According to ωB97M-V/SMD//B3LYP-D4 with no outer waters, aqueous [B(HO2)(OH)3]⁻ (tetrahedral, singlet, ligand bound by 1 O, protonated at O; ligand, in any protonation state: peroxide) has a Wiberg bond order from B to the ligand's O of 0.65, a lowest Wiberg bond order from B to hydroxide of 0.79 and a highest Wiberg bond order from B to hydroxide of 0.80.